Simulation summary

Calculations on the reaction CHO2* + H2 → HCOOH + H* at a full inhibitor layer of HCOOH (bound by HCOOH + OH* → CHO2* + H2O; 4.1 per nm²) on amorphous SiO2 with 4.1 OH per nm² (1.45 nm² cell) with ωB97M-V//r2SCAN+rVV10 (remark: r2SCAN+rVV10 missed its lab check on layers' densities and losses; one patch of a glass that a learned potential made; the slab has a lower form) yield a transition-state energy relative to the adsorbed state of 1.28 eV, an E_TS relative to the separated reactants of 1.19 eV, a reaction energy to the adsorbed products, relative to the separated reactants of 0.42 eV, a reaction energy between isolated reactants and isolated products of 0.93 eV and a gaseous product desorption energy of 0.51 eV.

Calculations on the reaction PH* → P* + H* (decomposition of an adsorbed fragment; the group's H moves to a surface Si atom that is two bonds from its site) bridging the two atoms of one dimer (Si and Si) on Si(001) 2×1 surface without co-adsorbates (2.36 nm² cell) with HSE06-D3(BJ)//r2SCAN+rVV10 (remark: r2SCAN+rVV10 missed its lab check on barriers; the path was followed in a higher electronic state) yield a reaction barrier of 1.09 eV and a reverse activation energy of 0.97 eV.